Calculated properties

- InP3/Si(110) metal-semiconductor junction: r2SCAN with HSE06 band edges (remark: this method failed its lab check) ΦBn 0.38 eV, ΦBp 0.74 eV
- P63/mmc GaSe(0001) on R3m MoS2(0001): r2SCAN+rVV10 with HSE06 band edges valence-band edge of GaSe above that of MoS2 0.27 eV, conduction-band edge of GaSe above that of MoS2 0.66 eV
- I-42d AgAlSe2(110) on I-42d CdGeAs2(110): HSE06 (remark: not checked against measurements) valence-band edge of AgAlSe2 above that of CdGeAs2 -1.04 eV, conduction-band edge of AgAlSe2 above that of CdGeAs2 0.81 eV
- NiSi2/InAs(110) metal-semiconductor junction: r2SCAN interfacial energy σ 1.02 J/m^2